Calculated properties

LuO3 (Cmcm) was studied in DFT (r2SCAN), where its lowest ω_opt(Γ) (< 0 if imaginary) equals -285.7 cm⁻¹.
Within HISS, VFeSb (P63/mmc) (-3% uniaxial strain along [1-100]) (remark: doubtful) is found to have a spin polarisation of the electronic states near the Fermi level of -4.74 % and a highest spin moment of any atom of 2.471 μB.